amorphous oxide of In and Ga in the atomic ratio 3:1, Ga atom (bonded to 5 O at 1.88 to 1.98 Å), no defects, quench #3 / DFT (r2SCAN) (remark: such values missed their lab check; a learned potential made the glass) / ⁷¹Ga quadrupolar coupling constant C_Q 7.4 MHz / quadrupolar asymmetry parameter ηQ 0.25
the reaction MoNCl4* → MoCl4* + N* on Mo/N-terminated β-Mo2N(001) / rev-vdW-DF2 (remark: this method missed its lab check; the program warned about an electronic state; a much lower path may exist) / energy barrier for the surface reaction from the adsorbed initial state 1.54 eV
cubic InLi2Pt in F-43m, #216 / hybrid DFT (HSE06) (remark: not checked against measurements) / ballistic conductance per unit area across the (001) plane 0.830 ×10¹⁵ S/m² / ballistic conductance per unit area across the (110) plane 0.789 ×10¹⁵ S/m² / ballistic conductance per unit area across the (111) plane 0.800 ×10¹⁵ S/m² / mean ballistic G/A, averaged over all planes 0.805 ×10¹⁵ S/m²
initially bare wurtzite ZnO(10-10) after substitution of 1.5 O/nm² by S, simulation cell with a 1.34 nm² cross-section parallel to the surface / r2SCAN+rVV10 / mean net atomic charge (Bader) of added S with 3 Zn neighbors -0.90 e / average S–Zn bond length of added S bonded to 3 Zn 2.255 Å
splitting of SiCl3CH3* into CH3* and SiCl3* on the CoSi2(111) surface with silicon as the outermost layer / r2SCAN+rVV10//rev-vdW-DF2 (remark: the same calculation in rev-vdW-DF2 missed its lab check; a structure isn't fully relaxed) / energy barrier for the surface reaction from the adsorbed initial state 2.05 eV / saddle-point energy with respect to the gaseous reactant 1.62 eV
bare (0001) face of ruthenium, reaction Hf(MeCp)2Me(OMe) → Hf(MeCp)2(OMe)* + Me* (Hf(MeCp)2Me(OMe) = methoxo(methyl)bis(methylcyclopentadienyl)hafnium) at a full inhibitor layer of bis(dimethylamino)dimethylsilane (bound by SiMe2(NMe2)2 → SiC6H17N2* + ½ H2; 1.9 per nm²), 1.57 nm² surface unit cell, gas-phase pressure of 10 Pa / transition-state theory on r2SCAN+rVV10 (remark: not checked against measurements; a product has no bond to the surface, and might desorb; an unconfirmed saddle; the inhibitors move aside, over an unknown barrier; the product can fall back, so it assumes a further step that takes 1 s; with estimated vibrations) / common logarithm of the net per-site reaction rate in s⁻¹ at 150 °C, competition from other reactions ignored -18.5 / common logarithm of the net per-site reaction rate in s⁻¹ at 250 °C, competition from other reactions ignored -18.4 / common logarithm of the net per-site reaction rate in s⁻¹ at 350 °C, competition from other reactions ignored -18.2
gas-phase dissociative ionization e⁻ + SeMe(CF3) → SeMe⁺ + CF3 + 2 e⁻ / CCSD(T)//ωB97X-D3(BJ) (remark: not checked against measurements) / 0 K thermochemical limit for the reaction 11.63 eV
the gas-phase dissociative electron attachment e⁻ + MoCl6 → MoCl5⁻ + Cl / PBE0-D3(BJ)//ωB97X-D3(BJ) (remark: not checked against measurements) / 0 K thermochemical limit for the reaction -2.79 eV